Simulation summary

1. Ba2Mg2SnSi (P4mm): r²SCAN elastic constant (C11) 74.9 GPa, elastic constant (C12) 11.1 GPa, elastic constant (C13) 21.9 GPa, elastic constant (C33) 52.3 GPa, elastic constant (C44) 20.2 GPa, elastic constant (C66) 35.1 GPa
2. Sc4GeSeS2 (P2/m): r²SCAN elastic constant (C46) 18.9 GPa